Calculated properties

SevenNet-0 (machine-learned potential) predicts that HfSi (C2/c) has a bulk elastic modulus of 156 GPa. PBEsol gives Nb3Ta5N6 (C2/m) a bulk elastic modulus of 321 GPa. PBEsol predicts that AlCoTi (Cmcm) has a bulk elastic modulus of 156 GPa. PBEsol predicts that ZnCuHf4 (P4/mmm) has a bulk elastic modulus of 125 GPa.